When trigonal Pb2MgS3 (space group #164) is calculated with HISS, the average electron effective mass is 0.30 m0.

We ran rev-vdW-DF2 on HfS2Br2 (space group C2/m) and found that its average electron effective mass is 1.23 m0.

We ran r2SCAN+rVV10 on monoclinic Sn3CdAt8 (space group #6) and found that its average electron effective mass is 0.23 m0.

When orthorhombic Sn2BaTe3 (space group #26) is calculated with DFT-PBEsol, the average electron effective mass is 0.23 m0.